Calculated properties

- C12H12O4 (P21): r²SCAN+rVV10 energy above hull 203 meV/atom, cohesive energy 5.01 eV/atom, density 1.57 g/cm³
- MgTiCoNi (F-43m): r²SCAN wavelength (dip in reflectance) 460 nm, reflectance (dip in reflectance) 51 %